amorphous SiO2 with 4.1 OH per nm², reaction Ru(cymene)(chd) → Ru(cymene)* + chd (with further changes of bonds; Ru(cymene)(chd) = (1,3-cyclohexadiene)(p-cymene)ruthenium), 1.45 nm² cell; r2SCAN+rVV10 (remark: not checked against measurements; one patch of a glass that a learned potential made; other bonds change too; the slab has a lower form); overall reaction energy, separated reactants to separated products: 1.00 eV
the reaction star-C4* → CCC* + C* on Co/Si-terminated CoSi(100), star-C4: three bare carbon atoms around a fourth; rev-vdW-DF2 (remark: not checked against measurements; the surface itself rearranges); reaction energy E_rxn, non-interacting separate adsorbates: 0.20 eV